r²SCAN+rVV10 gives the ZrPtGe(001) [Pnma]/Zr(10-11) [P6_3/mmc] interface a work of interfacial separation of 3.95 J/m^2, a shortest nearest-neighbor distance across the interface of 2.61 Å and a work function difference (ZrPtGe minus Zr) of 0.671 eV.
r²SCAN+rVV10 predicts that the AgGaS2(103) [I-42d]/LiNbO2(0001) [P6_3/mmc] interface has a work of interfacial separation of 0.788 J/m^2, a shortest nearest-neighbor distance across the interface of 2.32 Å and an interfacial dipole shift of 4.09 eV.
r²SCAN+rVV10 predicts that I4/mcm Fe2B(001) on P42/nmc ZrO2(001) (remark: this method failed a lab check: work of separation) has a work of interfacial separation of 1.46 J/m^2.
r²SCAN+rVV10 predicts that Pd(001) on Ca-ended CaSnO3(010) (orthorhombic perovskite structure) (remark: this method failed a lab check: a work of adhesion's change between two substrates) has a work of separation (WoS) of 1.24 J/m^2, a work of adhesion Wad (at most 2γ_metal) of 1.24 J/m^2 and a Young–Dupré contact angle of 114 deg.
r²SCAN+rVV10 with HSE06 band edges gives La2SiO5(010) [P2_1/c] deposited on PtF4(010) [Fdd2] a valence band offset of La2SiO5 with respect to PtF4 of 0.701 eV and a conduction band offset of La2SiO5 with respect to PtF4 of 3.64 eV.
r²SCAN+rVV10 predicts that the YH2(110) [Fm-3m]/TiO2(110) [P4_2/mnm] interface (remark: this method failed a lab check: work of separation) has a work of interfacial separation of 1.80 J/m^2.
r²SCAN+rVV10 with HSE06 band edges gives AlP(110) [F-43m] deposited on SrMg2As2(0001) [P-3m1] a valence band offset of AlP with respect to SrMg2As2 of -0.515 eV and a conduction band offset of AlP with respect to SrMg2As2 of -0.107 eV.
r²SCAN+rVV10 gives the BAs(110) [F-43m]/PbClF(001) [P4/nmm] interface a work of interfacial separation of 0.170 J/m^2, a shortest nearest-neighbor distance across the interface of 1.99 Å and an interfacial dipole shift of 0.685 eV.
r²SCAN+rVV10 with HSE06 band edges gives AgAlTe2(103) [I-42d] deposited on WSe2(0001) [P6_3/mmc] a valence band offset of AgAlTe2 with respect to WSe2 of -0.234 eV and a conduction band offset of AgAlTe2 with respect to WSe2 of 0.313 eV.
r²SCAN+rVV10 with HSE06 band edges gives P4mm BaTiO3(110) on P63mc InN(11-20) a valence band offset of BaTiO3 with respect to InN of -1.59 eV and a conduction band offset of BaTiO3 with respect to InN of 1.01 eV.
r²SCAN+rVV10 predicts that a bilayer with InOCl on top of SiH has an interlayer binding energy per unit area of 6.38 meV Å⁻², a vdW gap width of 2.69 Å and a dipole-induced potential step at the interface of -0.0192 eV.
HSE06 + spin-orbit coupling gives the InP/InxAl1−xAs (x = 0.625) interface, strained to InP (001) a conduction band offset of In0.625Al0.375As with respect to InP of 0.0483 eV, a valence band offset of InP with respect to In0.625Al0.375As of -0.284 eV, a calculated band gap Eg of InP of 1.38 eV and a calculated band gap Eg of In0.625Al0.375As of 1.15 eV.
r²SCAN+rVV10 predicts that the TiC(100) [Fm-3m]/BeO2H2(011) [P2_12_12_1] interface (remark: this method failed a lab check: work of separation) has a work of interfacial separation of 0.598 J/m^2.
r2SCAN predicts that Mg2Ir5AlB2 in P4/mbm, No. 127 has a magnetic moment per atom of 0.00 Bohr magnetons per atom.
r²SCAN+rVV10 gives the VH2(110) [Fm-3m]/Sr2GeSe4(010) [Ama2] interface (remark: this method failed a lab check: work of separation) a work of interfacial separation of 0.861 J/m^2.
r²SCAN+rVV10 with HSE06 band edges predicts that P3121 Te(10-10) on P63/mmc InSe(0001) has a valence band offset of Te with respect to InSe of 0.922 eV and a conduction band offset of Te with respect to InSe of 0.212 eV.
r²SCAN+rVV10 gives an Au(111)/NaCl(001) stack (remark: this method failed a lab check: a work of adhesion's change between two substrates) a work of separation (WoS) of 0.400 J/m^2, a work of adhesion Wad (at most 2γ_metal) of 0.401 J/m^2 and a Young–Dupré contact angle of 132 deg.
r²SCAN+rVV10 with HSE06 band edges gives Fm-3m TiN(100) on I-42d ZnSnAs2(100) (remark: this method failed a lab check: a barrier's change between two metals on one substrate) an electron Schottky barrier of 0.113 eV and a hole Schottky barrier of 0.530 eV.
r²SCAN+rVV10 gives the PdCoO2(01-15) [R-3m]/BaTiO3(100) [P4mm] interface, coincidence cell 2 (remark: this method failed a lab check: work of separation) a work of interfacial separation of 1.64 J/m^2.
r²SCAN+rVV10 predicts that I41/amd Sn(110) on Pbca ZnAs(001) has a shortest nearest-neighbor distance across the interface of 2.61 Å and an interfacial dipole shift of -0.0207 eV.
r²SCAN+rVV10 gives the Ta2Se3(10-1) [P2_1/m]/Pd4S(001) [P-42_1c] interface a work of interfacial separation of 1.51 J/m^2, a shortest nearest-neighbor distance across the interface of 2.39 Å and a work function difference (Ta2Se3 minus Pd4S) of -0.156 eV.
HSE06 + spin-orbit coupling predicts that ZnO/Mg0.0625Zn0.9375O on GaN(10−10) (remark: this method failed a lab check: barrier for holes) has a valence band offset of ZnO with respect to Mg0.0625Zn0.9375O of 0.0511 eV.
r²SCAN+rVV10 with HSE06 band edges predicts that BaO(100) [Fm-3m] deposited on PtS(110) [P4_2/mmc] has a valence band offset of BaO with respect to PtS of -0.464 eV and a conduction band offset of BaO with respect to PtS of 1.20 eV.
r²SCAN+rVV10 gives the Mg2Si(111) [Fm-3m]/MgTe(10-10) [P6_3mc] interface a work of interfacial separation of 0.793 J/m^2, a shortest nearest-neighbor distance across the interface of 2.71 Å and an interfacial dipole shift of -1.32 eV.
r²SCAN+rVV10 predicts that the NdS(100) [Fm-3m]/KSnAs(10-10) [P6_3mc] interface (remark: this method failed a lab check: work of separation) has a work of interfacial separation of 0.826 J/m^2.
r²SCAN with HSE06 band edges gives Na on BeTe(110) (remark: this method failed a lab check: a barrier's change between two contacts on one III–V crystal; this method failed a lab check: a barrier's change between two nitrides or other such compounds on Si or Ge) an electron Schottky barrier of 0.419 eV and a hole Schottky barrier of 1.99 eV.
r2SCAN gives a Ni2Si contact on ZnTe(110) an areal energy density of the interface of 1.52 J/m^2.
r²SCAN+rVV10 predicts that the WO3(001) [P4/nmm]/Sb2Te3(0001) [R-3m] interface has a work of interfacial separation of 0.256 J/m^2, a shortest nearest-neighbor distance across the interface of 3.02 Å and an interfacial dipole shift of 1.43 eV.
r²SCAN+rVV10 with HSE06 band edges predicts that a TaB2(10-11) [P6/mmm] contact on BeAl2O4(010) [Pnma] (remark: this method failed a lab check: a barrier's change between two metals on one substrate) has an electron Schottky barrier of 3.63 eV and a hole Schottky barrier of 4.77 eV.
r²SCAN+rVV10 gives a bilayer with LaOI on top of BiTeBr an interlayer binding energy per unit area of 9.31 meV Å⁻², a vdW gap width of 3.62 Å and a dipole-induced potential step at the interface of -0.0223 eV.
PBEsol predicts that SrNi4Sn2 in I4/mcm, No. 140 has a ΔHf of -0.34 eV/atom.
r²SCAN+rVV10 with HSE06 band edges predicts that Fm-3m AgBr(111) on P63mc CdS(10-10) has a valence band offset of AgBr with respect to CdS of 0.156 eV and a conduction band offset of AgBr with respect to CdS of -0.0911 eV.